Compound; System; Functional; Remark; C_Q(¹¹⁵In) [MHz]
amorphous InGaZnO4 of low density (4.75 g/cm³); In atom (bonded to 5 O at 2.04 to 2.22 Å), defect-free, quenched sample 5; HSE06 on r2SCAN geometries; "such values missed their lab check, which had only other elements; a learned potential made the glass"; 150